First-principles data

Q: What does MACE-MPA-0 (machine-learned potential) give for NiGa2 (P4/mmm)?
A: The lowest optical phonon frequency at Γ (imaginary shown as negative) is 79.41 cm^-1.

Q: What does MACE-MPA-0 (machine-learned potential) give for Sr6In2O (Fm-3m)?
A: The lowest optical phonon frequency at Γ (imaginary shown as negative) is -30.04 cm^-1.